- AlGaNi6 in P4/mmm, -2% biaxial strain parallel to (001): PBEsol ε_zz (z normal to the (001) plane) 2.518 %
- Ta2NbWCo12 in I4/mmm, +0.8% biaxial strain in the (001) plane: PBEsol ε_zz (z normal to the (001) plane) -0.737 %
- Fe2YSi2 in I4/mmm, +1% biaxial strain parallel to (001): PBEsol ε_zz (z normal to the (001) plane) -0.960 %
- Cu2CaSrO4 in I4/mmm, +1% biaxial strain parallel to (001): PBE (remark: doubtful) ε_zz (z normal to the (001) plane) -0.406 %
- Al4P3As in I-42m, -0.5% biaxial strain parallel to (001): PBEsol ε_zz (z normal to the (001) plane) 0.513 %
- GeSc2Se2Te2 in I-4m2, -3.6% biaxial strain in the (001) plane: r2SCAN ε_zz (z normal to the (001) plane) 1.087 %
- TiHfSi2O8 in I-4m2, +2.4% biaxial strain parallel to (001): PBE ε_zz (z normal to the (001) plane) -1.449 %
- reidite (ZrSiO4) in I41/a, -0.5% biaxial strain parallel to (001): PBE ε_zz (z normal to the (001) plane) 0.481 %
- MnCaF4 in I4/mcm, +2.4% biaxial strain parallel to (001): PBE ε_zz (z normal to the (001) plane) -1.145 %
- Au3Li in I4/mmm, +2.25% biaxial strain parallel to (001): PBE ε_zz (z normal to the (001) plane) -2.960 %
- HfSiO4 in I-4m2, -1.5% biaxial strain parallel to (001): LDA ε_zz (z normal to the (001) plane) 1.478 %
- ZnAg2GeS4 in I-4, -1.5% biaxial strain parallel to (001): LDA ε_zz (z normal to the (001) plane) 2.226 %
- Mo4WTa3N4 in P4mm, +0.75% biaxial strain parallel to (001): PBEsol ε_zz (z normal to the (001) plane) -0.576 %
- AgAlTe2 in I-42d, -0.8% biaxial strain in the (001) plane: PBE ε_zz (z normal to the (001) plane) 1.036 %
- rutile (TiO2), +2.25% biaxial strain parallel to (001): PBE ε_zz (z normal to the (001) plane) -1.247 %
- Zn2SSe in P-4m2, +1.5% biaxial strain in the (001) plane: PBE ε_zz (z normal to the (001) plane) -1.704 %